Relaxed structures from a DFT study of Ti on Ga's site at the Ga core of the 90° Shockley partial in GaAs (F-43m)

They can include metastable forms and reference structures, such as a clean host or a free molecule. Learned potentials proposed many of the starting structures, and made any amorphous part.

The defect in the dipole's cell (As288Ga287Ti, charge +2, net moment 1 μB), relaxed in r2SCAN:
576
Lattice="19.6274 -19.6999 0.0151 21.968 19.6999 -0.0305 0 0 16.0337" pbc="T T T"
As 15.679 -13.528 0.009
Ga 18 -12.708 0.01
As 10.979 -10.254 0.023
As 17.969 -10.247 0.008
Ga 13.306 -9.408 0.008
Ga 20.289 -9.434 0.006
As 20.325 -6.975 0.006
As 27.202 -6.994 0
Ga 22.644 -6.154 0.002
Ga 29.505 -6.203 0.019
Ga 8.588 -6.137 0.017
Ga 15.701 -6.137 0.007
As 8.492 -3.676 0.024
As 22.767 -3.695 0
As 29.562 -3.746 0.013
Ga 3.799 -2.869 0.004
Ga 18.201 -2.862 0.001
Ga 25.087 -2.866 -0.007
As 3.479 -0.413 0.047
As 18.533 -0.419 -0.004
Ga 1.119 0.422 0
As 35.446 2.827 0.002
As 21.147 2.873 -0.005
As 14.369 3.01 -0.005
Ga 23.48 3.708 -0.007
Ga 37.756 3.713 -0.015
Ga 16.657 3.761 0.001
As 30.603 6.102 0.03
As 16.715 6.192 0.006
As 23.584 6.162 -0.003
Ga 19.011 6.996 -0.002
Ga 25.914 6.972 0.001
Ga 32.939 6.954 0
As 12.134 9.417 -0.012
As 19.025 9.44 0.002
As 25.946 9.433 -0.002
Ga 14.431 10.209 0.027
Ga 21.322 10.265 -0.007
Ga 28.27 10.25 0.009
As 21.279 12.72 -0.011
As 28.241 12.717 -0.007
Ga 16.687 13.465 -0.01
Ga 23.58 13.542 -0.015
As 23.467 15.999 -0.027
Ga 18.846 16.799 -0.023
Ga 7.891 0.426 0.081
Ga 30.589 3.616 0.085
As 14.403 12.646 0.069
Ga 31.872 -3.018 0.216
Ga 13.932 0.626 0.254
As 32.43 -0.628 0.724
Ga 11.68 0.652 1.269
As 34.724 -0.618 1.738
As 12.261 -3.533 1.898
As 28.79 -0.478 1.949
Ga 24.332 0.426 1.931
As 10.974 2.937 1.905
As 16.984 -16.814 2.007
Ga 19.286 -15.982 2.011
As 19.17 -13.531 2.01
As 26.045 -13.505 1.991
Ga 14.471 -12.746 2.015
Ga 21.475 -12.712 2.007
As 14.467 -10.26 2.01
As 21.439 -10.259 2.006
As 28.307 -10.259 1.992
Ga 30.615 -9.507 2.003
Ga 9.814 -9.403 2.032
Ga 16.802 -9.434 2.015
Ga 23.741 -9.435 2.006
As 30.605 -7.081 2.009
As 16.843 -6.964 2.02
As 23.769 -6.983 2.005
As 9.818 -6.905 2.021
Ga 19.182 -6.153 2.013
Ga 26.074 -6.177 2.001
Ga 12.164 -6.06 1.978
As 4.993 -3.684 2.02
As 19.313 -3.692 2.015
As 26.166 -3.72 1.998
Ga 35.104 -3.037 2.007
Ga 21.652 -2.858 2.001
Ga 28.47 -2.935 2.013
Ga 7.293 -2.804 2.046
Ga 14.739 -2.796 1.991
As 21.974 -0.41 1.983
Ga 17.531 0.428 2.035
Ga 39.278 0.434 1.96
As 4.234 2.874 1.998
As 17.73 2.88 2.005
As 24.641 2.872 1.987
Ga 34.156 3.571 2.007
Ga 20.036 3.706 2.004
Ga 27.013 3.667 1.997
Ga 6.484 3.759 1.97
Ga 13.216 3.837 1.965
As 27.089 6.136 2
As 34.102 6.073 1.995
As 13.274 6.249 2.002
As 20.133 6.158 2.003
Ga 29.437 6.936 2.04
Ga 8.702 7.012 1.952
Ga 15.581 6.992 2.01
Ga 22.441 6.988 2.002
As 15.583 9.424 2.026
As 22.471 9.444 2.001
As 29.46 9.426 2.014
Ga 17.873 10.244 2.007
Ga 24.784 10.265 2
As 17.831 12.69 2.006
As 24.752 12.726 1.994
Ga 20.115 13.525 1.994
Ga 27.067 13.554 1.997
As 20.002 15.978 1.98
Ga 22.279 16.817 1.975
As 21.971 19.276 1.967
Ga 32.89 -6.303 2.115
As 15.233 -0.385 2.057
Ga 4.629 0.43 2.06
As 31.71 2.77 2.137
As 32.853 -3.872 2.24
As 7.009 -0.349 2.199
Ga 31.034 0.395 2.454
As 11.861 -0.396 3.6
Ti 11.105 -2.694 3.945
As 38.081 -0.428 3.906
Ga 27.645 0.403 3.903
Ga 35.694 0.415 3.875
Ga 9.86 3.8 3.938
As 9.851 6.228 3.945
As 20.435 -16.822 4.015
Ga 22.722 -15.989 4.018
As 15.676 -13.54 4.014
As 22.616 -13.541 4.012
Ga 17.999 -12.717 4.013
Ga 24.905 -12.719 4.008
As 10.981 -10.268 4.028
As 17.971 -10.257 4.014
As 24.864 -10.275 4.008
Ga 27.159 -9.478 3.999
Ga 13.305 -9.404 4.009
Ga 20.291 -9.44 4.011
As 20.328 -6.982 4.012
As 27.158 -7.046 4.006
As 13.333 -6.909 3.992
Ga 29.466 -6.335 4.012
Ga 22.643 -6.156 4.008
Ga 15.691 -6.116 4.024
Ga 8.646 -6.037 4.028
As 29.459 -3.921 4.001
As 36.235 -3.768 4.03
As 22.761 -3.7 4.005
As 15.803 -3.647 4.036
As 8.633 -3.51 4.029
Ga 3.764 -2.881 4.016
Ga 25.077 -2.878 3.999
Ga 18.187 -2.847 4.021
As 3.433 -0.426 4.008
As 25.345 -0.424 3.975
Ga 1.117 0.424 3.989
Ga 20.887 0.425 4.023
Ga 14.14 0.47 4.049
As 28.151 2.826 4.025
As 14.306 2.917 3.956
As 21.162 2.874 4.004
As 35.418 2.857 3.994
As 7.579 2.992 3.989
Ga 16.61 3.707 4.003
Ga 23.495 3.703 3.996
Ga 37.755 3.701 3.975
As 16.69 6.153 4.013
As 23.598 6.163 4.001
Ga 32.94 6.937 4.009
Ga 12.138 7.022 4.005
Ga 18.991 6.969 4.007
Ga 25.928 6.982 4.002
As 12.129 9.445 4.01
As 19.013 9.418 4.007
As 25.965 9.451 4.001
Ga 14.44 10.196 4.039
Ga 21.31 10.251 4.005
Ga 28.295 10.284 4.01
As 21.268 12.705 3.999
As 28.286 12.77 3.999
Ga 16.687 13.482 4.018
Ga 23.566 13.528 3.995
As 23.443 15.982 3.984
Ga 18.849 16.819 3.978
As 18.535 -0.405 4.078
Ga 30.571 3.607 4.132
As 30.596 6.094 4.073
As 14.422 12.623 4.079
Ga 31.668 -3.046 4.243
Ga 8.065 0.605 4.265
As 31.153 -0.641 4.772
Ga 10.302 0.548 5.309
As 28.85 -0.626 5.762
As 34.78 -0.481 5.924
Ga 39.245 0.422 5.925
As 10.964 2.882 5.891
As 16.958 -16.822 6.015
Ga 19.269 -15.993 6.018
As 19.159 -13.538 6.021
As 26.044 -13.505 6.022
Ga 14.508 -12.704 6.021
Ga 21.466 -12.721 6.019
As 21.43 -10.266 6.019
As 28.309 -10.261 6.001
As 14.485 -10.234 6.011
Ga 30.609 -9.482 6.03
Ga 9.815 -9.407 6.03
Ga 16.817 -9.425 6.018
Ga 23.732 -9.446 6.012
As 30.603 -7.054 6.039
As 16.857 -6.963 6.016
As 23.755 -6.997 6.015
As 9.819 -6.908 6.029
Ga 19.192 -6.152 6.017
Ga 26.06 -6.206 6.012
Ga 12.17 -6.082 6.005
As 26.127 -3.76 6.012
As 4.965 -3.715 6.016
As 19.323 -3.696 6.017
As 12.257 -3.56 5.99
Ga 28.426 -3.03 5.987
Ga 21.66 -2.864 6.014
Ga 35.078 -2.945 6.017
Ga 7.251 -2.823 6.026
As 21.985 -0.417 6.025
Ga 4.463 0.421 6.037
Ga 24.307 0.437 6.001
As 4.229 2.879 6.007
As 17.707 2.873 6.013
As 24.623 2.881 6.01
Ga 13.242 3.723 5.977
Ga 20.027 3.693 6.006
Ga 26.98 3.695 6.002
Ga 34.236 3.688 6.037
Ga 6.49 3.758 6.011
As 20.127 6.149 6.01
As 13.258 6.166 5.992
As 27.078 6.156 6.014
As 34.155 6.151 6.011
Ga 8.707 7.004 5.961
Ga 15.559 6.962 6.019
Ga 22.439 6.975 6.005
Ga 29.421 6.965 6.049
As 15.574 9.402 6.039
As 22.467 9.432 6.006
As 29.454 9.443 6.022
Ga 17.869 10.221 6.012
Ga 24.78 10.249 6.005
As 17.836 12.666 6.01
As 24.741 12.708 5.998
Ga 20.113 13.528 6.001
Ga 27.053 13.531 6
As 19.999 15.985 5.988
Ga 22.278 16.824 5.987
As 21.97 19.284 5.958
Ga 32.898 -6.291 6.093
Ga 14.689 -2.766 6.056
As 6.747 -0.404 6.071
Ga 17.348 0.432 6.072
As 32.867 -3.858 6.172
As 14.942 -0.32 6.199
As 31.91 2.822 6.151
Ga 32.553 0.44 6.458
As 10.187 -0.401 7.632
Ga 10.795 -2.785 7.929
As 25.508 -0.424 7.94
Ga 27.902 0.415 7.898
Ga 35.93 0.39 7.881
Ga 9.877 3.76 7.903
As 20.431 -16.823 8.024
Ga 22.719 -15.991 8.021
As 15.679 -13.529 8.029
As 22.622 -13.537 8.022
Ga 18 -12.708 8.028
Ga 24.905 -12.683 8.014
As 10.979 -10.256 8.038
As 17.969 -10.248 8.027
As 24.88 -10.241 8.017
Ga 13.309 -9.417 8.016
Ga 20.289 -9.433 8.024
Ga 27.183 -9.44 8.005
As 20.325 -6.975 8.026
As 27.201 -6.994 8.017
As 13.35 -6.934 8
Ga 22.643 -6.154 8.022
Ga 29.505 -6.203 8.036
Ga 8.584 -6.134 8.035
Ga 15.703 -6.138 8.019
As 36.225 -3.795 8.004
As 8.489 -3.676 8.02
As 15.833 -3.679 8.025
As 22.766 -3.694 8.021
As 29.562 -3.746 8.029
Ga 3.79 -2.871 8.032
Ga 18.198 -2.864 8.024
Ga 25.087 -2.865 8.012
As 18.52 -0.42 8.032
As 38.227 -0.436 7.963
Ga 1.098 0.42 8.029
Ga 7.899 0.403 8.046
Ga 20.851 0.425 8.009
As 35.446 2.826 8.02
As 7.633 2.875 7.984
As 21.144 2.871 8.016
As 28.188 2.854 7.983
As 14.37 3.005 8.009
Ga 23.478 3.706 8.012
Ga 37.755 3.713 8.004
Ga 16.654 3.759 8.018
As 30.602 6.101 8.047
As 9.846 6.194 7.95
As 16.714 6.19 8.023
As 23.583 6.16 8.015
Ga 12.139 6.985 7.991
Ga 19.009 6.993 8.015
Ga 25.913 6.97 8.019
Ga 32.939 6.952 8.016
As 12.133 9.412 8.003
As 19.023 9.438 8.02
As 25.944 9.431 8.015
Ga 14.43 10.206 8.043
Ga 28.268 10.248 8.027
Ga 21.32 10.263 8.011
As 21.276 12.717 8.007
As 28.239 12.714 8.01
Ga 16.686 13.464 8.007
Ga 23.576 13.538 8.004
As 23.46 15.994 7.994
Ga 18.845 16.799 7.996
As 3.443 -0.419 8.075
Ga 30.589 3.615 8.101
As 14.403 12.644 8.085
Ga 31.872 -3.018 8.232
Ga 13.898 0.629 8.284
As 32.431 -0.628 8.74
Ga 11.639 0.637 9.279
As 34.724 -0.618 9.756
As 12.226 -3.565 9.881
Ga 24.33 0.425 9.95
As 10.981 2.944 9.897
As 16.982 -16.813 10.027
Ga 19.285 -15.981 10.029
As 19.169 -13.53 10.029
As 26.05 -13.513 10.004
Ga 14.469 -12.742 10.033
Ga 21.473 -12.711 10.024
As 14.463 -10.256 10.028
As 21.439 -10.258 10.025
As 28.309 -10.266 10.002
Ga 30.616 -9.508 10.017
Ga 9.813 -9.402 10.046
Ga 16.799 -9.431 10.032
Ga 23.741 -9.436 10.023
As 30.605 -7.083 10.025
As 16.837 -6.961 10.038
As 23.769 -6.984 10.024
As 9.822 -6.908 10.031
Ga 19.177 -6.153 10.031
Ga 26.074 -6.178 10.019
Ga 12.166 -6.055 9.971
As 5.012 -3.682 10.037
As 19.306 -3.692 10.039
As 26.167 -3.721 10.016
Ga 35.104 -3.037 10.024
Ga 21.646 -2.859 10.021
Ga 28.471 -2.935 10.03
Ga 14.674 -2.809 10.005
As 28.792 -0.478 9.965
As 21.972 -0.412 10.003
Ga 39.271 0.434 9.986
As 4.242 2.874 10.01
As 17.717 2.873 10.025
As 24.639 2.871 10.005
Ga 34.155 3.572 10.024
Ga 6.497 3.749 9.96
Ga 20.026 3.701 10.023
Ga 27.013 3.666 10.015
Ga 13.223 3.838 9.978
As 27.089 6.135 10.017
As 34.101 6.074 10.012
As 13.274 6.249 10.016
As 20.129 6.154 10.021
Ga 8.707 7.004 9.952
Ga 15.581 6.991 10.027
Ga 22.438 6.985 10.02
As 15.582 9.423 10.042
As 22.47 9.443 10.017
As 29.46 9.424 10.031
Ga 17.873 10.242 10.025
Ga 24.784 10.264 10.017
As 17.83 12.689 10.023
As 24.754 12.726 10.011
Ga 20.114 13.523 10.013
Ga 27.07 13.555 10.015
As 20.001 15.977 10
Ga 22.278 16.816 9.997
As 21.962 19.274 9.997
Ga 32.889 -6.303 10.132
Ga 7.33 -2.821 10.07
As 15.174 -0.396 10.095
Ga 4.619 0.43 10.064
Ga 17.482 0.422 10.064
Ga 29.436 6.936 10.058
As 7.014 -0.364 10.178
As 31.71 2.77 10.154
As 32.853 -3.873 10.256
Ga 31.035 0.395 10.47
As 11.656 -0.352 11.641
Ga 11.134 -2.763 11.939
As 38.075 -0.429 11.928
Ga 27.647 0.402 11.919
Ga 35.691 0.416 11.893
Ga 9.886 3.818 11.924
As 20.442 -16.821 12.03
Ga 22.729 -15.986 12.028
As 15.674 -13.535 12.033
As 22.619 -13.54 12.028
Ga 17.997 -12.714 12.031
Ga 24.909 -12.723 12.021
As 10.979 -10.265 12.044
As 17.968 -10.255 12.032
As 24.867 -10.279 12.024
Ga 27.162 -9.483 12.012
Ga 13.299 -9.389 12.026
Ga 20.289 -9.44 12.029
As 27.159 -7.05 12.021
As 20.325 -6.983 12.03
As 13.319 -6.896 12.007
Ga 29.467 -6.336 12.028
Ga 22.641 -6.157 12.025
Ga 15.677 -6.111 12.041
Ga 8.661 -6.035 12.042
As 29.46 -3.922 12.018
As 36.234 -3.768 12.048
As 22.761 -3.701 12.021
As 8.677 -3.525 12.038
Ga 3.781 -2.885 12.031
Ga 25.077 -2.879 12.016
Ga 18.16 -2.848 12.037
As 3.45 -0.429 12.025
As 25.347 -0.426 11.99
Ga 1.124 0.426 12.008
Ga 20.875 0.423 12.039
As 28.151 2.825 12.041
As 14.282 2.888 11.973
As 21.157 2.872 12.021
As 35.417 2.859 12.012
As 7.603 3.006 11.999
Ga 16.589 3.693 12.021
Ga 23.491 3.702 12.013
Ga 37.752 3.705 11.994
As 16.682 6.144 12.03
As 9.852 6.24 11.957
As 23.596 6.162 12.017
Ga 32.939 6.94 12.025
Ga 12.143 7.025 12.019
Ga 18.985 6.964 12.023
Ga 25.927 6.982 12.018
As 12.13 9.448 12.026
As 19.011 9.415 12.024
As 25.966 9.452 12.017
Ga 21.309 10.25 12.021
Ga 28.296 10.287 12.026
As 21.27 12.705 12.016
As 28.296 12.773 12.014
Ga 16.687 13.482 12.035
Ga 23.569 13.529 12.012
As 23.453 15.984 12.001
Ga 18.847 16.819 11.995
As 15.772 -3.644 12.05
As 18.52 -0.406 12.093
Ga 14.005 0.433 12.071
Ga 30.571 3.607 12.149
As 30.596 6.094 12.089
Ga 14.441 10.197 12.055
As 14.422 12.624 12.095
Ga 8.003 0.617 12.228
Ga 31.668 -3.046 12.26
As 31.153 -0.641 12.788
Ga 10.394 0.633 13.467
As 28.85 -0.626 13.779
As 34.777 -0.481 13.941
Ga 39.247 0.424 13.94
As 10.944 2.966 13.934
As 16.961 -16.821 14.03
Ga 19.272 -15.992 14.032
As 19.16 -13.537 14.037
As 26.05 -13.507 14.037
Ga 14.505 -12.696 14.039
Ga 21.467 -12.721 14.035
As 21.431 -10.267 14.034
As 28.311 -10.26 14.018
As 14.479 -10.223 14.03
Ga 30.611 -9.481 14.047
Ga 9.813 -9.406 14.048
Ga 16.814 -9.421 14.035
Ga 23.734 -9.447 14.027
As 16.849 -6.96 14.032
As 23.756 -6.998 14.03
As 9.821 -6.912 14.046
Ga 19.186 -6.152 14.033
Ga 26.061 -6.209 14.028
Ga 12.163 -6.06 14.03
As 26.128 -3.762 14.028
As 4.997 -3.703 14.029
As 19.317 -3.696 14.026
As 12.218 -3.566 14.024
Ga 28.426 -3.031 14.003
Ga 21.656 -2.864 14.027
Ga 35.077 -2.944 14.034
Ga 7.311 -2.847 14.024
As 21.988 -0.418 14.033
Ga 4.497 0.435 14.035
Ga 24.309 0.437 14.014
As 4.24 2.886 14.019
As 17.699 2.869 14.029
As 24.623 2.88 14.025
Ga 13.255 3.736 13.993
Ga 20.022 3.692 14.022
Ga 26.98 3.695 14.018
Ga 6.504 3.757 14.04
As 20.126 6.149 14.026
As 13.26 6.177 14.011
As 27.078 6.156 14.03
As 34.154 6.153 14.028
Ga 8.711 7.005 13.981
Ga 15.562 6.968 14.036
Ga 22.438 6.976 14.021
As 22.469 9.434 14.023
As 29.454 9.443 14.039
Ga 17.871 10.223 14.028
Ga 24.784 10.253 14.021
As 17.838 12.668 14.026
As 24.749 12.715 14.014
Ga 20.115 13.529 14.017
Ga 27.064 13.537 14.012
As 20.003 15.987 14.003
Ga 22.282 16.825 14.001
As 21.976 19.285 13.974
As 30.603 -7.053 14.056
Ga 32.898 -6.291 14.109
Ga 14.636 -2.779 14.073
As 6.812 -0.416 14.102
Ga 17.328 0.429 14.082
Ga 34.235 3.69 14.054
Ga 29.421 6.965 14.065
As 15.576 9.406 14.056
As 32.866 -3.858 14.19
As 14.92 -0.329 14.198
As 31.91 2.823 14.168
Ga 32.551 0.441 14.476
As 10.171 -0.401 15.717
Ga 10.8 -2.796 15.926
Ga 27.902 0.415 15.914
Ga 35.93 0.391 15.896
As 20.435 -16.823 16.037
Ga 22.723 -15.991 16.041
As 22.625 -13.538 16.037
Ga 24.907 -12.683 16.032
As 24.88 -10.241 16.032
Ga 27.183 -9.44 16.024
As 13.344 -6.922 16.024
As 36.226 -3.794 16.02
As 15.834 -3.678 16.025
As 25.508 -0.424 15.955
As 38.226 -0.436 15.977
Ga 20.86 0.426 16.016
As 7.63 2.891 16.025
As 28.188 2.854 15.999
Ga 9.868 3.791 15.963
As 9.843 6.216 15.984
Ga 12.142 6.992 16.013
